| compound | symmetry | theory | remark | result | observed |
|---|---|---|---|---|---|
| pyrochlore Nd2Zr2O7 | - | HSE06 | 4f levels left out | theoretical direct gap Eg^dir 5.17 eV; theoretical Eg^SOC 5.12 eV | - |
| orthorhombic PbDyCuSe3 | Pnma, orthorhombic | HSE06 | 4f levels left out | theoretical direct gap Eg^dir 2.14 eV | - |
| NaScGe2O6 | C2/c | HSE06 | - | theoretical direct gap Eg^dir 5.70 eV; theoretical Eg^SOC 5.63 eV | - |
| hexagonal Y2CS | P63/mmc, hexagonal | HSE06 | - | theoretical direct gap Eg^dir 0.98 eV; theoretical Eg^SOC 0.65 eV | - |
| 2H-WTe2 | P63/mmc, hexagonal | HSE06 | - | theoretical direct gap Eg^dir 1.35 eV | - |
| monoclinic Ba6La2Ga4O15 | Cc, monoclinic | r²SCAN | - | theoretical direct gap Eg^dir 4.29 eV | - |
| tetragonal PbLa2Te4 | I-42d, tetragonal | HSE06 | - | theoretical direct gap Eg^dir 1.79 eV | - |
| hexagonal MoN2 | P-6m2, hexagonal | r2SCANh | - | theoretical direct gap Eg^dir 1.77 eV; mass density 7.34 g/cc; formation energy with respect to competing phases 42 meV/atom | - |
| Ho3SbO7 | Cmcm | HSE06 | 4f levels left out | theoretical direct gap Eg^dir 5.05 eV; theoretical Eg^SOC 4.73 eV | - |
| orthorhombic Tb(CN2)F | Cmcm, orthorhombic | HSE06 | 4f levels left out | theoretical direct gap Eg^dir 4.09 eV; theoretical Eg^SOC 4.07 eV | - |
| Cu2HgSiS4 | Pmn21 | HSE06 | - | theoretical direct gap Eg^dir 1.69 eV; mass density 5.14 g/cc; formation energy with respect to competing phases -30 meV/atom | density = 5.218 g/cm³ (wurtz-stannite, 300 K, X-ray) |
| tetragonal Hg2SiS4 | I-42m, tetragonal | HSE06 | - | theoretical direct gap Eg^dir 2.39 eV | - |
| tetragonal Ca2Cd3Se5 | I-4m2, tetragonal | HSE06 | - | theoretical direct gap Eg^dir 2.31 eV; theoretical Eg^SOC 2.18 eV | - |
| Li2Ca3Zn2P4 | P-3m1 | HSE06 | - | theoretical direct gap Eg^dir 1.56 eV | - |
| DyTaO4 | C2/c | HSE06 | 4f levels left out | theoretical direct gap Eg^dir 5.91 eV | - |
| KBiW2O8 | C2/c | HSE06 | - | theoretical direct gap Eg^dir 3.98 eV; theoretical Eg^SOC 3.56 eV | - |